Computed values

| Compound | Symmetry | Case | Method | Closest Ti-Mo contact [Å] | off-centre shift of titanium relative to its lattice site [Å] |
|---|---|---|---|---|---|
| Mo | Im-3m, cubic | Al-Ti complex formed by replacing two Mo atoms with one Al and one Ti, 108-site supercell, pair separation 4.47 Å, lattice-site separation 4.46 Å, 2 common host neighbors | r2SCAN | 2.74 | 0.01 |